DFT results

Q: What does r²SCAN give for ordered Cd₀.₅Zn₀.₅Se₀.₅S₀.₅ (R3m)?
A: The electric field gradient (EFG) V_zz at cadmium nuclei is -2.32 ×10²¹ V/m², the Cd quadrupolar asymmetry parameter η_Q is 0.00, the electric field gradient (EFG) V_zz at zinc nuclei is -0.24 ×10²¹ V/m², the Zn quadrupolar asymmetry parameter η_Q is 0.00, the absolute value of eQV_zz/h at the zinc nucleus is 0.708 MHz and the highest Zn NQR frequency is 0.212 MHz.

Q: What does r²SCAN give for Sr₂Pd₂Au (Immm)?
A: The electric field gradient (EFG) V_zz at strontium nuclei is 3.92 ×10²¹ V/m², the Sr quadrupolar asymmetry parameter η_Q is 0.97, the absolute value of eQV_zz/h at the strontium nucleus is 28.9 MHz, the highest Sr NQR frequency is 4.44 MHz, the electric field gradient (EFG) V_zz at palladium nuclei is 13.8 ×10²¹ V/m² and the Pd quadrupolar asymmetry parameter η_Q is 0.48.

Task: estimate the r²SCAN result for PdGa₈ (I4/mmm).
Answer: electric field gradient (EFG) V_zz at palladium nuclei -7.71 ×10²¹ V/m², Pd quadrupolar asymmetry parameter η_Q 0.00, absolute value of eQV_zz/h at the palladium nucleus 123 MHz and highest Pd NQR frequency 36.9 MHz

Task: estimate the r²SCAN result for MgGa₂SnN₄ (I-42m).
Answer: electric field gradient (EFG) V_zz at magnesium nuclei -0.53 ×10²¹ V/m², Mg quadrupolar asymmetry parameter η_Q 0.00, absolute value of eQV_zz/h at the magnesium nucleus 2.56 MHz, highest Mg NQR frequency 0.767 MHz, electric field gradient (EFG) V_zz at gallium nuclei 1.88 ×10²¹ V/m² and Ga quadrupolar asymmetry parameter η_Q 0.00

Task: estimate the r2SCAN+rVV10 result for BiZr4Te3 (Pmmn).
Answer: electric field gradient (EFG) V_zz at bismuth nuclei 25.7 ×10²¹ V/m², Bi quadrupolar asymmetry parameter η_Q 0.04, absolute value of eQV_zz/h at the bismuth nucleus 262 MHz and highest Bi NQR frequency 43.7 MHz

Q: What does r²SCAN give for La2Cu3Ga5 (Ibam)?
A: The electric field gradient (EFG) V_zz at lanthanum nuclei is 5.92 ×10²¹ V/m², the La quadrupolar asymmetry parameter η_Q is 0.08, the absolute value of eQV_zz/h at the lanthanum nucleus is 29.5 MHz and the highest La NQR frequency is 6.32 MHz.

Q: What does r²SCAN give for RbSrZnF₆ (Imma)?
A: The electric field gradient (EFG) V_zz at rubidium nuclei is -4.48 ×10²¹ V/m², the Rb quadrupolar asymmetry parameter η_Q is 0.78, the absolute value of eQV_zz/h at the rubidium nucleus is 14.5 MHz, the highest Rb NQR frequency is 7.93 MHz, the electric field gradient (EFG) V_zz at strontium nuclei is -8.46 ×10²¹ V/m² and the Sr quadrupolar asymmetry parameter η_Q is 0.05.

Q: What does r²SCAN give for Pb2TiO(SeO3)2ClF (P21)?
A: The electric field gradient (EFG) V_zz at titanium nuclei is -1.96 ×10²¹ V/m², the Ti quadrupolar asymmetry parameter η_Q is 0.60, the absolute value of eQV_zz/h at the titanium nucleus is 11.7 MHz, the highest Ti NQR frequency is 2.42 MHz, the electric field gradient (EFG) V_zz at chlorine nuclei is -2.25 ×10²¹ V/m² and the Cl quadrupolar asymmetry parameter η_Q is 0.38.

Q: What does r²SCAN give for Ra₂YbBiO₆ (Fm-3m)?
A: The electric field gradient (EFG) V_zz at radium nuclei is -0.34 ×10²¹ V/m², the Ra quadrupolar asymmetry parameter η_Q is 0.40, the electric field gradient (EFG) V_zz at oxygen nuclei is 8.93 ×10²¹ V/m², the O quadrupolar asymmetry parameter η_Q is 0.03, the absolute value of eQV_zz/h at the oxygen nucleus is 5.53 MHz and the highest O NQR frequency is 1.66 MHz.

Q: What does r²SCAN give for MnFe₇ (I4/mmm)?
A: The electric field gradient (EFG) V_zz at manganese nuclei is -0.47 ×10²¹ V/m², the Mn quadrupolar asymmetry parameter η_Q is 0.00, the absolute value of eQV_zz/h at the manganese nucleus is 3.75 MHz and the highest Mn NQR frequency is 1.13 MHz.

Task: estimate the r²SCAN result for Fe₇Rh (Im-3m).
Answer: electric field gradient (EFG) V_zz at rhodium nuclei 0.00 ×10²¹ V/m²

Task: estimate the r²SCAN result for BaNiPdSn₂ (I-4m2).
Answer: electric field gradient (EFG) V_zz at barium nuclei -5.73 ×10²¹ V/m², Ba quadrupolar asymmetry parameter η_Q 0.00, absolute value of eQV_zz/h at the barium nucleus 32.7 MHz, highest Ba NQR frequency 16.3 MHz, electric field gradient (EFG) V_zz at palladium nuclei 3.37 ×10²¹ V/m² and Pd quadrupolar asymmetry parameter η_Q 0.00

Q: What does r²SCAN give for BaAu₂Al₃ (Cmcm)?
A: The electric field gradient (EFG) V_zz at barium nuclei is -7.72 ×10²¹ V/m², the Ba quadrupolar asymmetry parameter η_Q is 0.01, the absolute value of eQV_zz/h at the barium nucleus is 44.1 MHz and the highest Ba NQR frequency is 22.0 MHz.

Q: What does r2SCAN+rVV10 give for C₁₃H₈BrClFNO (P-1)?
A: The electric field gradient (EFG) V_zz at oxygen nuclei is 13.3 ×10²¹ V/m², the O quadrupolar asymmetry parameter η_Q is 0.33, the absolute value of eQV_zz/h at the oxygen nucleus is 8.23 MHz, the highest O NQR frequency is 2.42 MHz, the electric field gradient (EFG) V_zz at nitrogen nuclei is -7.78 ×10²¹ V/m² and the N quadrupolar asymmetry parameter η_Q is 0.03.

Task: estimate the r2SCAN+U result for Mn₂SnO₄ (Pbam).
Answer: electric field gradient (EFG) V_zz at manganese nuclei -3.33 ×10²¹ V/m², Mn quadrupolar asymmetry parameter η_Q 0.56, absolute value of eQV_zz/h at the manganese nucleus 26.6 MHz, highest Mn NQR frequency 7.56 MHz, electric field gradient (EFG) V_zz at tin nuclei 7.42 ×10²¹ V/m² and Sn quadrupolar asymmetry parameter η_Q 0.69

Task: estimate the r²SCAN result for ordered Ba₀.₅Ca₀.₅MgIn (P-3m1).
Answer: electric field gradient (EFG) V_zz at indium nuclei 12.1 ×10²¹ V/m², In quadrupolar asymmetry parameter η_Q 0.00, absolute value of eQV_zz/h at the indium nucleus 226 MHz and highest In NQR frequency 37.7 MHz

Task: estimate the r2SCAN+rVV10 result for SrMg2Sb2 (P-3m1).
Answer: electric field gradient (EFG) V_zz at strontium nuclei -0.38 ×10²¹ V/m², Sr quadrupolar asymmetry parameter η_Q 0.00, absolute value of eQV_zz/h at the strontium nucleus 2.77 MHz, highest Sr NQR frequency 0.461 MHz, electric field gradient (EFG) V_zz at magnesium nuclei 0.049 ×10²¹ V/m² and Mg quadrupolar asymmetry parameter η_Q 0.00

Task: estimate the r²SCAN result for Y₂RuPd (P4/mmm).
Answer: electric field gradient (EFG) V_zz at palladium nuclei 4.28 ×10²¹ V/m², Pd quadrupolar asymmetry parameter η_Q 0.00, absolute value of eQV_zz/h at the palladium nucleus 68.3 MHz and highest Pd NQR frequency 20.5 MHz

Task: estimate the r²SCAN result for CsCOF₃ (P2₁/c).
Answer: electric field gradient (EFG) V_zz at oxygen nuclei 11.7 ×10²¹ V/m², O quadrupolar asymmetry parameter η_Q 0.06, absolute value of eQV_zz/h at the oxygen nucleus 7.26 MHz and highest O NQR frequency 2.18 MHz

Task: estimate the r²SCAN result for NpAuGa (P6₃/mmc).
Answer: electric field gradient (EFG) V_zz at gallium nuclei 9.53 ×10²¹ V/m², Ga quadrupolar asymmetry parameter η_Q 0.02, absolute value of eQV_zz/h at the gallium nucleus 39.4 MHz and highest Ga NQR frequency 19.7 MHz

Q: What does r2SCAN+U give for LiCd₂MoF₈ (Cmmm)?
A: The electric field gradient (EFG) V_zz at lithium nuclei is -0.195 ×10²¹ V/m², the Li quadrupolar asymmetry parameter η_Q is 0.47, the absolute value of eQV_zz/h at the lithium nucleus is 0.189 MHz, the highest Li NQR frequency is 0.098 MHz, the electric field gradient (EFG) V_zz at cadmium nuclei is 2.53 ×10²¹ V/m² and the Cd quadrupolar asymmetry parameter η_Q is 1.

Q: What does r2SCAN+rVV10 give for LaAuSb (P3m1)?
A: The electric field gradient (EFG) V_zz at lanthanum nuclei is 4.59 ×10²¹ V/m², the La quadrupolar asymmetry parameter η_Q is 0.00, the absolute value of eQV_zz/h at the lanthanum nucleus is 22.8 MHz, the highest La NQR frequency is 4.89 MHz, the electric field gradient (EFG) V_zz at antimony nuclei is -11.1 ×10²¹ V/m² and the Sb quadrupolar asymmetry parameter η_Q is 0.00.

Task: estimate the r2SCAN+rVV10 result for C₆H₄O₄N₂·2H₂O (P-1).
Answer: electric field gradient (EFG) V_zz at nitrogen nuclei -9.84 ×10²¹ V/m², N quadrupolar asymmetry parameter η_Q 0.43, absolute value of eQV_zz/h at the nitrogen nucleus 4.86 MHz and highest N NQR frequency 4.18 MHz

Task: estimate the r²SCAN result for Zr₃Ag₂Ga₄ (C2/m).
Answer: electric field gradient (EFG) V_zz at silver nuclei 4.83 ×10²¹ V/m² and Ag quadrupolar asymmetry parameter η_Q 0.02

Task: estimate the r²SCAN result for Ni₄AuSe₈ (F-43m).
Answer: electric field gradient (EFG) V_zz at nickel nuclei -0.64 ×10²¹ V/m², Ni quadrupolar asymmetry parameter η_Q 0.00, absolute value of eQV_zz/h at the nickel nucleus 2.52 MHz, highest Ni NQR frequency 1.26 MHz and electric field gradient (EFG) V_zz at gold nuclei 0.00 ×10²¹ V/m²

Task: estimate the r²SCAN result for Mn2Pd6Au (Fmmm).
Answer: electric field gradient (EFG) V_zz at manganese nuclei -1.22 ×10²¹ V/m², Mn quadrupolar asymmetry parameter η_Q 0.20, absolute value of eQV_zz/h at the manganese nucleus 9.74 MHz and highest Mn NQR frequency 2.90 MHz

Task: estimate the r²SCAN result for cubic Rb₂TiF₆.
Answer: electric field gradient (EFG) V_zz at rubidium nuclei 0.00 ×10²¹ V/m², electric field gradient (EFG) V_zz at titanium nuclei 0.00 ×10²¹ V/m², electric field gradient (EFG) V_zz at fluorine nuclei 3.31 ×10²¹ V/m² and F quadrupolar asymmetry parameter η_Q 0.00

Task: estimate the r²SCAN result for Pd₈Se (I4/mmm).
Answer: electric field gradient (EFG) V_zz at selenium nuclei -1.06 ×10²¹ V/m² and Se quadrupolar asymmetry parameter η_Q 0.00

Task: estimate the r²SCAN result for byströmite (MgSb₂O₆).
Answer: electric field gradient (EFG) V_zz at magnesium nuclei 0.66 ×10²¹ V/m², Mg quadrupolar asymmetry parameter η_Q 0.02, absolute value of eQV_zz/h at the magnesium nucleus 3.19 MHz, highest Mg NQR frequency 0.958 MHz, electric field gradient (EFG) V_zz at antimony nuclei -4.38 ×10²¹ V/m² and Sb quadrupolar asymmetry parameter η_Q 0.19

Task: estimate the r²SCAN result for Sc₃Rh₃Ge₂As (P-62m).
Answer: electric field gradient (EFG) V_zz at germanium nuclei -4.61 ×10²¹ V/m², Ge quadrupolar asymmetry parameter η_Q 0.00, absolute value of eQV_zz/h at the germanium nucleus 21.8 MHz, highest Ge NQR frequency 3.64 MHz, electric field gradient (EFG) V_zz at arsenic nuclei -2.82 ×10²¹ V/m² and As quadrupolar asymmetry parameter η_Q 0.00

Q: What does r²SCAN give for Ca₂Ir₃O₈ (C2/m)?
A: The electric field gradient (EFG) V_zz at calcium nuclei is -1.52 ×10²¹ V/m², the Ca quadrupolar asymmetry parameter η_Q is 0.17, the absolute value of eQV_zz/h at the calcium nucleus is 1.49 MHz and the highest Ca NQR frequency is 0.319 MHz.

Q: What does r2SCAN+rVV10 give for Sr2PdBi3 (Pmm2)?
A: The electric field gradient (EFG) V_zz at palladium nuclei is -8.40 ×10²¹ V/m², the Pd quadrupolar asymmetry parameter η_Q is 0.39, the absolute value of eQV_zz/h at the palladium nucleus is 134 MHz and the highest Pd NQR frequency is 39.1 MHz.